Formula, Space group, System, Theory, Displacement of F off the lattice site (the higher of its 2 distinct values) [Å]
Cu, Fm-3m, "F-F pair (F on Cu's site), 108-site supercell, 2.45 Å apart, on lattice sites 2.53 Å apart, sharing no host neighbours", DFT (r2SCAN), 0.69